Simulation summary

Task: estimate the DFT-LDA result for neutral interstitial hydrogen in Mo1 Nb1 S4 (P$\bar{6}$m2) (24 atoms per supercell).
Answer: density of states within about 0.4 eV of the Fermi level 0.269 states/eV per atom

Task: estimate the DFT (PBE) result for Cu substituting for Ru in LaRu2P2 (I4/mmm) (1 in 10).
Answer: density of states within about 0.4 eV of the Fermi level 0.563 states/eV per atom

Task: estimate the DFT (PBEsol) result for a cobalt dopant on a nickel site (next to 3 Au, 1 Cu, 6 Ni and 4 Sn) in Au1 Cu1 Ni4 Sn2 (R$\bar{3}$m) (x_Co = 25%).
Answer: density of states within about 0.4 eV of the Fermi level 0.729 states/eV per atom

Q: What does DFT-LDA give for Ag1 Al1 Cu4 (Pm)?
A: The density of states within about 0.4 eV of the Fermi level is 0.303 states/eV per atom.

Task: estimate the optB86b-vdW result for Ti (Fm$\bar{3}$m).
Answer: density of states within about 0.4 eV of the Fermi level 1.640 states/eV per atom

Task: estimate the r²SCAN+rVV10 result for a neutral Ir vacancy in IrO2 (P42/mnm) (24-atom cell).
Answer: density of states within about 0.4 eV of the Fermi level 0.522 states/eV per atom

Q: What does r2SCAN meta-GGA give for N3 Nb1 Ta1 V1 (Amm2)?
A: The density of states within about 0.4 eV of the Fermi level is 0.128 states/eV per atom.

Task: estimate the DFT-LDA result for a tantalum dopant on a molybdenum site (site 1 of 2) in Mo2 Nb2 W3 (Fmm2) (x_Ta = 12.5%).
Answer: density of states within about 0.4 eV of the Fermi level 0.590 states/eV per atom

Q: What does DFT (PBEsol) give for As1 P1 Zr1 (Pmc2$_1$)?
A: The density of states within about 0.4 eV of the Fermi level is 0.183 states/eV per atom and the energy of mixing from ZrAs2 and ZrP2 in the Pnma structure is 22.90 meV/atom.

Task: estimate the LAK result for PtPd3Ge4 (Cmc21).
Answer: density of states within about 0.4 eV of the Fermi level 0.263 states/eV per atom

Q: What does DFT-LDA give for rock salt GaP (remark: doubtful)?
A: The density of states within about 0.4 eV of the Fermi level is 0.491 states/eV per atom.

Q: What does r2SCAN meta-GGA give for a carbon dopant on a nitrogen site (site 1 of 4) in N7 Nb1 Ti6 (R$\bar{3}$m) (x_C = 14.3%)?
A: The density of states within about 0.4 eV of the Fermi level is 0.405 states/eV per atom.

Task: estimate the DFT (PBE) result for B substituting for C in Si2CGe (P63mc) (1 in 8).
Answer: density of states within about 0.4 eV of the Fermi level 0.155 states/eV per atom

Q: What does DFT (PBEsol) give for an arsenic dopant on a silicon site (site 1 of 2) in ordered Ba$_{0.5}$Sr$_{0.5}$Si$_2$ (P2/m) (1-in-16 replacement)?
A: The density of states within about 0.4 eV of the Fermi level is 0.315 states/eV per atom.

Task: estimate the DFT (PBEsol) result for Mo1 N4 Nb2 Ti1 (P$\bar{3}$m1).
Answer: density of states within about 0.4 eV of the Fermi level 0.382 states/eV per atom

Task: estimate the r2SCAN meta-GGA result for cubic Laves phase ZrCo$_2$.
Answer: density of states within about 0.4 eV of the Fermi level 1.199 states/eV per atom

Task: estimate the DFT (PBE) result for Ni1 O1 (Fm$\bar{3}$m) (remark: not the ground state).
Answer: density of states within about 0.4 eV of the Fermi level 0.577 states/eV per atom

Task: estimate the DFT (PBE) result for a gallium dopant on a tin site in ordered Sn$_{0.5}$Ge$_{0.5}$ (R$\bar{3}$m) (1-in-14 replacement).
Answer: density of states within about 0.4 eV of the Fermi level 0.129 states/eV per atom

Task: estimate the DFT (PBE) result for a zinc dopant on a silicon site (next to 4 Ge, 4 Mo, 1 Si and 1 W) in ordered W$_{0.5}$Mo$_{0.5}$Ge$_{0.5}$Si$_{1.5}$ (P4mm) (16.7% Zn-doped, under +2% (001) epitaxial strain).
Answer: density of states within about 0.4 eV of the Fermi level 0.372 states/eV per atom

Task: estimate the RPBE result for a neutral native silicon interstitial in Ni2 Si1 (Fm$\bar{3}$m) (24 atoms per supercell).
Answer: density of states within about 0.4 eV of the Fermi level 0.597 states/eV per atom

Task: estimate the r2SCAN meta-GGA result for Co1 Ni1 Si2 V2 (P$\bar{4}$m2) (remark: doubtful).
Answer: density of states within about 0.4 eV of the Fermi level 0.529 states/eV per atom and spin polarisation near the Fermi level 78.14 %

Q: What does DFT (PBEsol) give for neutral aluminum on the zirconium site (site 1 of 3) in Al2 C3 Zr5 (R$\bar{3}$m) (30 atoms per supercell)?
A: The density of states within about 0.4 eV of the Fermi level is 0.355 states/eV per atom.

Task: estimate the r2SCAN meta-GGA result for MoSi5C6 (Cm).
Answer: density of states within about 0.4 eV of the Fermi level 0.243 states/eV per atom

Q: What does DFT (PBEsol) give for K1 P2 (Fd$\bar{3}$m) (remark: doubtful)?
A: The density of states within about 0.4 eV of the Fermi level is 0.594 states/eV per atom.